Computed values

pair of neutral Ar and Cs atoms in vacuum, lowest electronic state found, relative to the separate atoms; scalar-relativistic r²SCAN (remark: not checked against measurements); interaction energy ΔE_int at 2 Å 7.998 eV; interaction energy ΔE_int at 2.2 Å 4.279 eV; interaction energy ΔE_int at 2.4 Å 2.241 eV; interaction energy ΔE_int at 2.6 Å 1.150 eV; interaction energy ΔE_int at 2.8 Å 0.580 eV; interaction energy ΔE_int at 3 Å 0.291 eV
pair of neutral Ba and Re atoms in vacuum, lowest electronic state found, relative to the separate atoms; scalar-relativistic r²SCAN (remark: not checked against measurements; lacks spin-orbit coupling, which matters here); interaction energy ΔE_int at 1.2 Å 130.5 eV; interaction energy ΔE_int at 1.3 Å 83.67 eV; interaction energy ΔE_int at 1.4 Å 53.41 eV; interaction energy ΔE_int at 1.5 Å 33.34 eV; interaction energy ΔE_int at 1.6 Å 20.32 eV; interaction energy ΔE_int at 1.8 Å 6.612 eV
pair of neutral Zn and Pt atoms in vacuum, lowest electronic state found, relative to the separate atoms; scalar-relativistic Hartree-Fock (remark: not checked against measurements); interaction energy ΔE_int at 0.8 Å 467.7 eV; interaction energy ΔE_int at 0.9 Å 284.5 eV
pair of neutral Co and Br atoms in vacuum, lowest electronic state found, relative to the separate atoms; scalar-relativistic r²SCAN (remark: not checked against measurements; r2SCAN's free Co atom has a configuration that isn't the lowest in CCSD(T)); interaction energy ΔE_int at 0.9 Å 169.2 eV; interaction energy ΔE_int at 1 Å 102.1 eV; interaction energy ΔE_int at 1.1 Å 62.28 eV; interaction energy ΔE_int at 1.2 Å 37.99 eV; interaction energy ΔE_int at 1.3 Å 22.86 eV; interaction energy ΔE_int at 1.4 Å 13.19 eV